Computed values

Formula	Space group	experiment	Method	Result
ZnAg	P4/nmm	-	r2SCAN meta-GGA	theoretical density 9.215 g/cc; average nearest-neighbor distance ⟨dNN⟩ 2.689 Å; lattice constant a 2.941 Å; lattice parameter c 7.221 Å; mean bond length between the Zn site and its 12 nearest neighbours 2.773 Å
In5B2Sb7	I-4m2	-	r2SCAN meta-GGA	theoretical density 5.753 g/cc; average nearest-neighbor distance ⟨dNN⟩ 2.647 Å; lattice constant a 4.323 Å; lattice parameter c 44.72 Å; mean bond length between the B site and its 4 nearest neighbours 2.469 Å
Ti3C2Ta	P63/mmc	-	r2SCAN meta-GGA	theoretical density 7.444 g/cc; average nearest-neighbor distance ⟨dNN⟩ 2.253 Å; lattice constant a 3.024 Å; lattice parameter c 19.64 Å; mean bond length between the Ta site and its 6 nearest neighbours 3.024 Å
MnCuFe2Pt2Ni6	I4mm	-	GGA-PBEsol	theoretical density 11.52 g/cc; average nearest-neighbor distance ⟨dNN⟩ 2.491 Å; lattice constant a 3.670 Å; lattice parameter c 20.82 Å; mean nearest-neighbour (NN) distance of manganese for a coordination number of 12 2.525 Å; mean nearest-neighbour (NN) distance of copper for a coordination number of 12 2.525 Å
Zr2SnPtSe4Te4	Cm	-	r²SCAN+D3(BJ)	theoretical density 6.588 g/cc; average nearest-neighbor distance ⟨dNN⟩ 2.648 Å; lattice constant a 12.82 Å; length of lattice vector b 7.728 Å; lattice parameter c 9.126 Å; β (conventional cell) 132.5 deg
TaGe	Cmcm	-	r2SCAN meta-GGA	theoretical density 12.59 g/cc; average nearest-neighbor distance ⟨dNN⟩ 2.598 Å; lattice constant a 3.335 Å; length of lattice vector b 9.341 Å; lattice parameter c 4.294 Å; mean bond length between the Ta site and its 7 nearest neighbours 2.701 Å
CaCu2Ge2	I4/mmm	a = 4.139, c = 10.232 Å (ThCr2Si2 type)	r2SCAN meta-GGA	theoretical density 6.020 g/cc; average nearest-neighbor distance ⟨dNN⟩ 2.580 Å; lattice constant a 4.120 Å; lattice parameter c 10.15 Å; mean bond length between the Cu site and its 4 nearest neighbours 2.433 Å
ZrSn2O6	P-31m	-	r2SCAN meta-GGA	theoretical density 6.387 g/cc; average nearest-neighbor distance ⟨dNN⟩ 2.078 Å; lattice constant a 5.276 Å; lattice parameter c 4.580 Å; mean bond length between the Sn site and its 6 nearest neighbours 2.071 Å
Ti2As	P4/nmm	-	r2SCAN meta-GGA	theoretical density 5.954 g/cc; average nearest-neighbor distance ⟨dNN⟩ 2.600 Å; lattice constant a 3.645 Å; lattice parameter c 7.162 Å; mean radius of the first coordination shell around the titanium site 2.632 Å
Pt4Pd6LiAu	I4/mmm	-	r2SCAN meta-GGA	theoretical density 14.95 g/cc; average nearest-neighbor distance ⟨dNN⟩ 2.761 Å; lattice constant a 3.909 Å; lattice parameter c 23.59 Å; mean bond length between the Au site and its 12 nearest neighbours 2.770 Å
Ti2VC2	R-3m	-	r2SCAN meta-GGA	theoretical density 4.983 g/cc; average nearest-neighbor distance ⟨dNN⟩ 2.076 Å; lattice constant a 3.027 Å; lattice parameter c 21.51 Å; mean bond length between the Ti site and its 3 nearest neighbours 2.066 Å
Ta2NbV2	Amm2	-	GGA-PBEsol	theoretical density 11.70 g/cc; average nearest-neighbor distance ⟨dNN⟩ 2.703 Å; lattice constant a 4.453 Å; length of lattice vector b 4.458 Å; lattice parameter c 15.92 Å; mean nearest-neighbour (NN) distance of tantalum for a coordination number of 8 2.759 Å
ordered Sn0.25Si0.375Ge0.375	Cm	-	r2SCAN meta-GGA	theoretical density 4.600 g/cc; average nearest-neighbor distance ⟨dNN⟩ 2.449 Å; lattice constant a 13.55 Å; length of lattice vector b 4.090 Å; lattice parameter c 7.132 Å; β (conventional cell) 99.85 deg
tin(IV) oxide (SnO2)	C2/m	SnO2 (cassiterite, P42/mnm): density 6.9 g/cm³ (specific gravity)	r2SCAN meta-GGA	theoretical density 5.956 g/cc; average nearest-neighbor distance ⟨dNN⟩ 2.041 Å; lattice constant a 5.925 Å; length of lattice vector b 8.845 Å; lattice parameter c 5.579 Å; β (conventional cell) 120.4 deg
ordered Cd0.5Hg0.5Be2S3	P3m1	-	HSE06 hybrid DFT	theoretical density 4.244 g/cc; average nearest-neighbor distance ⟨dNN⟩ 2.184 Å; lattice constant a 3.625 Å; lattice parameter c 18.61 Å; mean bond length between the Be site and its 4 nearest neighbours 2.170 Å
SrGaTaSe5	C2/c	-	r2SCAN meta-GGA	theoretical density 5.673 g/cc; average nearest-neighbor distance ⟨dNN⟩ 2.510 Å; lattice constant a 8.636 Å; length of lattice vector b 11.39 Å; lattice parameter c 9.491 Å; β (conventional cell) 113.2 deg
MgHg3Se4	Pm-3m	-	r2SCAN meta-GGA	theoretical density 8.491 g/cc; average nearest-neighbor distance ⟨dNN⟩ 2.845 Å; lattice constant a 5.690 Å; mean nearest-neighbour (NN) distance of magnesium for a coordination number of 6 2.845 Å; mean nearest-neighbour (NN) distance of mercury for a coordination number of 6 2.845 Å
AgCuGa	Cc	-	GGA-PBEsol	theoretical density 9.261 g/cc; average nearest-neighbor distance ⟨dNN⟩ 2.625 Å; lattice constant a 8.106 Å; length of lattice vector b 4.811 Å; lattice parameter c 5.304 Å; β (conventional cell) 123.3 deg
NbCu2Pt	P4/mmm	-	r2SCAN meta-GGA	theoretical density 11.96 g/cc; average nearest-neighbor distance ⟨dNN⟩ 2.659 Å; lattice constant a 3.761 Å; lattice parameter c 4.075 Å; mean bond length between the Cu site and its 12 nearest neighbours 2.735 Å
ZnZr2Ti	P4/mmm	-	r2SCAN meta-GGA	theoretical density 6.286 g/cc; average nearest-neighbor distance ⟨dNN⟩ 2.942 Å; lattice constant a 3.171 Å; lattice parameter c 7.770 Å; mean bond length between the Zn site and its 12 nearest neighbours 3.001 Å
W3Mo2Ru	P4/mmm	-	r2SCAN meta-GGA	theoretical density 15.09 g/cc; average nearest-neighbor distance ⟨dNN⟩ 2.704 Å; lattice constant a 3.142 Å; lattice parameter c 9.412 Å; mean bond length between the W site and its 8 nearest neighbours 2.720 Å
BeHg3Te3S	R3m	-	r2SCAN meta-GGA	theoretical density 7.240 g/cc; average nearest-neighbor distance ⟨dNN⟩ 2.466 Å; lattice constant a 8.755 Å; lattice parameter c 10.63 Å; avg. NN distance (Te) 2.517 Å; avg. NN distance (S) 2.067 Å
WC	Fm-3m	a = 4.25 Å (β, B1 (rock-salt), spark-prepared under oil); WC (hexagonal, P-6m2): density 15.6 g/cm³	r2SCAN meta-GGA	theoretical density 15.64 g/cc; average nearest-neighbor distance ⟨dNN⟩ 2.182 Å; lattice constant a 4.365 Å; mean bond length between the W site and its 6 nearest neighbours 2.182 Å
Ag2ZnSiS3Se	Cm	-	HSE06 hybrid DFT	theoretical density 4.603 g/cc; average nearest-neighbor distance ⟨dNN⟩ 2.291 Å; lattice constant a 7.650 Å; length of lattice vector b 7.526 Å; lattice parameter c 7.163 Å; β (conventional cell) 122.1 deg
HgGeSb2	R-3m	-	r2SCAN meta-GGA	theoretical density 8.436 g/cc; average nearest-neighbor distance ⟨dNN⟩ 2.902 Å; lattice constant a 4.092 Å; lattice parameter c 21.04 Å; mean bond length between the Hg site and its 6 nearest neighbours 3.029 Å
BaZn2Sn	R-3m	-	r2SCAN meta-GGA	theoretical density 5.880 g/cc; average nearest-neighbor distance ⟨dNN⟩ 2.946 Å; lattice constant a 4.618 Å; lattice parameter c 17.74 Å; mean bond length between the Zn site and its 10 nearest neighbours 3.178 Å
Fe2Ni3Au	P4/mmm	-	GGA-PBEsol	theoretical density 11.30 g/cc; average nearest-neighbor distance ⟨dNN⟩ 2.480 Å; lattice constant a 2.593 Å; lattice parameter c 10.60 Å; mean bond length between the Au site and its 12 nearest neighbours 2.672 Å
ordered Mg0.75Hg0.25O	Pmmm	-	HSE06 hybrid DFT	theoretical density 6.486 g/cc; average nearest-neighbor distance ⟨dNN⟩ 2.122 Å; lattice constant a 3.096 Å; length of lattice vector b 4.379 Å; lattice parameter c 6.373 Å; mean bond length between the Hg site and its 6 nearest neighbours 2.330 Å
W3VC2Si2	P3m1	-	GGA-PBEsol	theoretical density 11.54 g/cc; average nearest-neighbor distance ⟨dNN⟩ 2.214 Å; lattice constant a 3.063 Å; lattice parameter c 12.10 Å; mean bond length between the V site and its 3 nearest neighbours 2.044 Å
IrCuAl6	P4/mmm	-	r2SCAN meta-GGA	theoretical density 6.043 g/cc; average nearest-neighbor distance ⟨dNN⟩ 2.708 Å; lattice constant a 5.434 Å; lattice parameter c 3.886 Å; mean bond length between the Ir site and its 12 nearest neighbours 2.733 Å
Si7C5	P31m	-	r2SCAN meta-GGA	theoretical density 3.040 g/cc; average nearest-neighbor distance ⟨dNN⟩ 1.935 Å; lattice constant a 5.543 Å; lattice parameter c 5.267 Å; mean nearest-neighbour (NN) distance of silicon for a coordination number of 4 2.009 Å; mean nearest-neighbour (NN) distance of carbon for a coordination number of 4 1.922 Å
Ti3MoAl2C2	P3m1	-	r2SCAN meta-GGA	theoretical density 4.850 g/cc; average nearest-neighbor distance ⟨dNN⟩ 2.280 Å; lattice constant a 3.035 Å; lattice parameter c 13.63 Å; mean bond length between the Mo site and its 3 nearest neighbours 2.124 Å